{"formula": "Eu2Ag2PAs", "sg": "P-6m2", "case": "neutral Vac(Ag) (next to 3 P), calculated in a cell of 24 atoms", "xc": "PBEsol", "spin polarisation of the electronic states near the Fermi level [%]": 98.81, "total spin moment ms of the cell [μ_B]": 55.02, "maximum spin magnetic moment on a single atom [μ_B]": 6.550}
{"formula": "CmSe2", "sg": "P4/nmm", "case": "As substituting for Se (8-fold site), 1 in 16", "xc": "r²SCAN", "remark": "doubtful", "spin polarisation of the electronic states near the Fermi level [%]": 5.94, "total spin moment ms of the cell [μ_B]": 55.65}
{"formula": "manganese tetraboride(010) surface", "sg": "Pnnm", "case": "film thickness 16.0 Å", "xc": "PBEsol", "remark": "doubtful", "spin polarisation of the electronic states near the Fermi level [%]": 3.39}
{"formula": "Ni8Ge", "sg": "I4/mmm", "case": "neutral H(i), calculated in a cell of 27 atoms", "xc": "PBEsol", "remark": "doubtful: the average over energy may be far from the value at the Fermi level itself, and can even change the other way", "spin polarisation of the electronic states near the Fermi level [%]": -27.67}
{"formula": "EuAgP", "sg": "P63/mmc", "case": "neutral N(i), calculated in a cell of 24 atoms", "xc": "r²SCAN", "spin polarisation of the electronic states near the Fermi level [%]": 98.71, "total spin moment ms of the cell [μ_B]": 55, "maximum spin magnetic moment on a single atom [μ_B]": 6.868}
{"formula": "CoSeBr", "sg": "Pmmn", "case": "freestanding sheet, 2 layers thick", "xc": "r²SCAN", "remark": "doubtful", "spin polarisation of the electronic states near the Fermi level [%]": 35.92}
{"formula": "La3Cu2BiO8", "sg": "P4mm", "xc": "r2SCAN+rVV10", "spin polarisation of the electronic states near the Fermi level [%]": -0.89, "maximum spin magnetic moment on a single atom [μ_B]": 0.035}
{"formula": "MnNiSn", "sg": "F-43m", "case": "(110) surface, 4.1 Å film", "xc": "PBEsol", "remark": "doubtful", "spin polarisation of the electronic states near the Fermi level [%]": -49.96}